DFT results

Formula & Symmetry & System & Functional & Volume per atom [A^3/atom] \\
\hline
CaMg3 & Pm-3m & NSP calculation & GGA-PBE & 27 \\
VWC2 & R-3m & - & r²SCAN & 10 \\